Ru2Pt (C2/m) by SevenNet-l3i5 (machine-learned potential) → ΔH_f 0.00 eV/atom
PbSe (Cmcm), two-dimensional structure, 3-layer-thick film by HSE06@PBE → ionization potential (IP) 4.76 eV
In3Ga2As5 (Cm), (010) surface, 8.5 Å film by PBE → ionization potential (IP) 4.92 eV
FeCl2 (R-3m), two-dimensional structure, 2-layer-thick film by LDA → electronic DOS in a window of about ±0.2 eV centered on the Fermi energy 0.933 states/eV per atom, spin polarization near the Fermi level -100 %, largest single-site spin moment (m_max) 3.375 Bohr magnetons